When Zn segregated at the Σ5 (210)[001] symmetric tilt grain boundary in fcc Rh (Rh substitutional site, 1.1 Å off the boundary plane, 1 solute/0.81 nm²) is calculated with r²SCAN (remark: this method missed its lab check), the segregation energy from substitutional solution in bulk rhodium (negative when the solute is bound) is -0.24 eV.